Simulation summary

CaCdF4 in No. 123 / r²SCAN / mean atoms-in-molecules (AIM) basin volume for Ca: 11.2 Å^3 / mean atoms-in-molecules (AIM) basin volume for Cd: 13.8 Å^3 / mean atoms-in-molecules (AIM) basin volume for F: 13.6 Å^3